* Pd4B (space group I41/amd): r2SCAN quadrupole coupling size (B) 0.918 MHz, highest NQR line (B) 0.459 MHz
* PdRhCoNb (space group Pmmm): r2SCAN quadrupole coupling size (Co) 11.8 MHz, highest NQR line (Co) 2.41 MHz, field gradient Vzz (Rh) -3.66 ×10²¹ V/m², field gradient's asymmetry (Rh) 0.06, field gradient Vzz (Pd) 2.88 ×10²¹ V/m², field gradient's asymmetry (Pd) 0.57
* ScTi2In (space group Ama2): r2SCAN quadrupole coupling size (In) 6.82 MHz, highest NQR line (In) 1.13 MHz
* CrMn2F6 (space group P4_2/mnm): r2SCAN+U quadrupole coupling size (Cr) 38.9 MHz, highest NQR line (Cr) 19.6 MHz
* MgSrAsBr (space group R-3m): r2SCAN+rVV10 quadrupole coupling size (Mg) 0.311 MHz, highest NQR line (Mg) 0.093 MHz, field gradient Vzz (As) -0.83 ×10²¹ V/m², field gradient's asymmetry (As) 0.00, quadrupole coupling size (As) 6.21 MHz, highest NQR line (As) 3.10 MHz
* In9Co2Ca (space group P6/mmm): r2SCAN quadrupole coupling size (Co) 11.0 MHz, highest NQR line (Co) 2.35 MHz
* La2CoCuGe4 (space group Amm2): r2SCAN quadrupole coupling size (Cu) 2.64 MHz, highest NQR line (Cu) 1.37 MHz
* Zn2EuSi2 (space group I4/mmm): r2SCAN quadrupole coupling size (Zn) 8.80 MHz, highest NQR line (Zn) 2.64 MHz, field gradient Vzz (Si) 1.93 ×10²¹ V/m², field gradient's asymmetry (Si) 0.00